Computed values

beryllium selenide [F-43m, #216], shear plane (111), shear direction [-1-12], remaining stresses zero by RPBE => shear stress (true) at 1.4% applied shear strain 0.63 GPa, shear stress (true) at 3.5% applied shear strain 1.62 GPa, shear stress (true) at 7% applied shear strain 3.35 GPa, shear stress (true) at 10.5% applied shear strain 5.17 GPa, shear stress (true) at 14% applied shear strain 7.02 GPa, shear stress (true) at 17.5% applied shear strain 8.83 GPa
monoclinic Hf0.5Zr0.5O2, space group P21/c, with La on 9.38% and P on 9.38% of cation sites, stress-free, Hf13Zr13La3P3O64 SQS supercell, one configuration by r2SCAN+rVV10 => effective number of nearest neighbors of La 6.0, mean bond length of lanthanum atoms 2.343 Å, effective number of nearest neighbors of Hf 6.1, mean bond length of hafnium atoms 2.112 Å, effective number of nearest neighbors of Zr 6.2, mean bond length of zirconium atoms 2.132 Å
reaction Zr(cyclo[CCHCHCHCH])(Cp)* → Zr(Cp)* + cyclo[CCHCHCHCH]* on Si-terminated ZrSi2(021) (axes c < a < b) by rev-vdW-DF2 (remark: this method missed its lab check) => activation barrier relative to the adsorbed reactant 1.82 eV
a (111) superlattice of perovskite SrZrO3 and BaZrO3, 1 and 1 cation planes in turn, stress-free, space group Pmn21 by DFT-PBEsol (remark: not checked against measurements) => lowest zone-center optical phonon frequency of the 40-atom cell without LO-TO splitting 57 cm-1, max. optical phonon freq. at Γ (40-atom cell, no NAC) 780 cm-1